Formula  Space group  Method  Wavenumber of the highest-lying longitudinal polar phonon [cm-1]
Mg2ZrSnO6  No. 146  DFT (r2SCAN)  745
CaSb2O4  C2/m  r2SCAN and r2SCAN+rVV10  762
KCO2N5  P21/c  DFT (r2SCAN)  1563
TaSb3O8  Pc  DFT (r2SCAN)  883
CaP4  No. 14  DFT (r2SCAN)  463
monoclinic double perovskite Sr2HoNbO6  -  DFT (r2SCAN)  707
PbCdOCl2  P21/c  DFT (r2SCAN)  505
Bi3InS6  R3m  r2SCAN and r2SCAN+rVV10  279
Y2MnCrO6  No. 14  r2SCAN+U and HSE06  712
MnCrO4  Cmcm  r2SCAN+U and HSE06  980
CsTiF4  No. 129  r2SCAN+U and HSE06  676
CoAlO3  No. 148  r2SCAN+U  804
ordered W0.75Mo0.25SeS  No. 156  r2SCAN and r2SCAN+rVV10  431
AuRhO2  No. 194  DFT (r2SCAN)  668
molybdenum trioxide  No. 63  DFT (r2SCAN)  996
Zn4CoO5  No. 156  r2SCAN+U and PBEsol+U  567
magnesium metasilicate  No. 61  DFT (r2SCAN)  1152
ZrTiMoO6  No. 7  r2SCAN+U and HSE06  787
Zn4MnSe5  No. 8  r2SCAN and PBEsol+U  249
Sr2YInS5  Cmc21  DFT (r2SCAN)  370
KCuZrSe3  No. 63  DFT (r2SCAN)  249
BaPtIrO6  P312  r2SCAN and HSE06  664
(NH4)2SrFe(CN)6  No. 14  r2SCAN and r2SCAN+rVV10  3377
CuMnPdO4  Imma  PBEsol+U  579
Cu2CdGeSe3S  Cm  DFT (r2SCAN)  349
LiCoPO4  Pnma  r2SCAN+U and HSE06  1176
beta-germanium disulfide  -  r2SCAN and r2SCAN+rVV10  455
Th2O(PO4)2  Cmce  DFT (r2SCAN)  1223
Ag5CuF8  I-4  r2SCAN and HSE06  460
HgBeSe2  No. 33  DFT (r2SCAN)  511
Sr2CoRuO6  No. 12  r2SCAN+U and HSE06  814
calcium indate  No. 63  DFT (r2SCAN)  642